Calculations on NbN (#194) (on the lattice of HfN) with r2SCAN meta-GGA (remark: without LO-TO splitting) yield a highest Γ-point phonon frequency of 619 cm-1. Calculations on TaNbC (P3m1) (+1.5% biaxial strain in the (10-10) plane) with DFT-LDA yield a calculated bandgap energy of 0.00 eV.